Simulation summary

crystal & symmetry & theory & remark & result \\
\hline
tetragonal In$_4$AuMg$_5$ & P4/mmm, no. 123 & r2SCAN & metallic, and in good metals electrons carry most of the heat & bulk over shear modulus 3.32; longitudinal sound speed 3.48 km/s; transverse sound speed 1.61 km/s; mean sound speed 1.82 km/s; Debye temperature 194 K; minimum lattice thermal conductivity 0.48 W/(m K) \\
In(NH3)F3 & Aem2 & r2SCAN+rVV10 & - & mean electron effective mass 0.54 m_e \\
trigonal K$_3$AcB$_2$O$_6$ & P-3m1, no. 164 & r2SCAN & - & computed band gap 3.3 eV \\
monoclinic Np$_2$PaTl$_3$S$_6$ & C2/m, no. 12 & HSE06 & - & computed band gap 0.0 eV \\